Computed values

## Ca2GaPt2 (001) (C2/c), terminated by half a plane of Ga, with Ca beneath
r²SCAN results
E_vac − EF: 3.04 eV

## As2HfTe2Zr (001) (Imm2), Te-terminated, with Hf beneath
r²SCAN results
E_vac − EF: 5.54 eV

## CSe2V2 (P-3m1)
r2SCAN+rVV10 results
E_form: -0.76 eV per atom

## zeta phase FeZn13 (001), terminated by half a plane of Zn, with Zn and 2 Zn beneath
r²SCAN results
E_vac − EF: 4.09 eV

## Ba2BiO4 (10-1) (P1), terminated by half a plane of BiO2, with Ba beneath, from the bulk band edges
r²SCAN results
conduction band minimum below the vacuum level: 2.80 eV

## Ba2Bi2Mg (Cmc21), bismuth-site carbon, 4a site at (0, 0.17, 0.73)
r2SCAN+rVV10 with HSE06 band edges results
acceptor level (−1/0) above Ev: 0.47 eV
acceptor level (−1/0) below Ec: 0.48 eV

## Y2CoCrO6 (P21/c), (010) surface, ending in 2 O over Y
r2SCAN+U results
ESS − EV (filled surface states): 0.31 eV
unoccupied surface-state depth (Ec − Ess): 0.33 eV
directionally averaged tensile surface stress: 0.5 N/m

## CdSe2Zn (P3m1), cadmium-site lithium, at the allowed chemical potentials that minimize its formation energy
r2SCAN+rVV10 with HSE06 band edges results
formation energy (EF = Eg/2): 0.06 eV

## 4H-carborundum, carbon-aluminum pair (C_i–Al_Si)
HSE results
metastable triple donor level (+2/+3) above Ev: 0.37 eV
metastable triple donor level (+2/+3) below Ec: 2.77 eV

## BaCl2·H2O (Pnma), S on Cl's site, site 4c at 0.38 0.25 0.83
HSE results
remark: further charges may be stable
transition level (+1/+3) above Ev: 0.76 eV
transition level (+1/+3) below Ec: 5.86 eV
transition level (−1/+1) above Ev: 2.43 eV
transition level (−1/+1) below Ec: 4.18 eV

## rock-salt ZrC (Fm-3m), (110) surface, ending in ZrC over ZrC
r²SCAN results
directionally averaged tensile surface stress: 1.3 N/m

## BaNi2Si (Pmmn), (011) surface, ending in Ba over Ni
r²SCAN results
surface energy per unit area: 1.22 J m⁻²

## Zr2NbPd (P4/mmm), (001) surface, ending in half a plane of Pd over Zr
r²SCAN results
E_vac − EF: 4.07 eV

## eta-N3Ta2 (Pnma), dilute nitrogen-site oxygen
r²SCAN results
remark: Another defect let the crystal relax to a form that is 3 meV per atom lower, so the crystal may be unstable, though in a metal so small a gain may come from the sampling of k-points; with a chemical potential of -1.02 eV for the replaced atom
dissolution energy from the elemental solute: -3.84 eV

## GdBiI6 (C2)
HSE results
calculated band gap energy Eg of the free-standing monolayer: 3.84 eV

## SrIr2GaSi (P4/nmm), (001) surface, ending in half a plane of Sr over Si and, on the other side, ending in half a plane of Sr over Ir
r²SCAN results
average surface energy: 1.46 J m⁻²
half the trace of the mean surface stress tensor (tensile positive): 1.7 N/m